Simulation summary

[PBE0-D3(BJ)] gaseous [In(SiH3)3]2: shortest In-Si bond length (center to ligand) = 2.566 Å, longest In-Si bond length, centre to ligand = 2.851 Å, IAO atomic charge at the In centre = 0.04 e, Bader partial charge on the In centre = 0.33 e, M–M distance, where M is the central atom = 2.958 Å